## Al on the Cu site at the metastable symmetric Σ5 [001] tilt boundary with (310) boundary plane in θ-CuAl2, a single antisite in a boundary cell of area 0.91 nm²
RPBE results
remark: not checked against measurements
solute binding energy at the most stable site relative to a substitutional site in bulk CuAl2, negative if bound: -0.21 eV

## Si substituting for Al at the coincidence interface of Al-terminated θ-CuAl2(001) with O-terminated α-quartz SiO2(0001), areal solute density 1/1.08 nm⁻², commensurate 3:5 surface cells, θ = 15°, ε(SiO2) = 3.5%, -0.4%
RPBE results
remark: not checked against measurements; an idealized interface, with no sites tried inside the SiO2; the partner has distorted
solute binding energy at the most stable site relative to a substitutional site in bulk CuAl2, negative if bound: -0.43 eV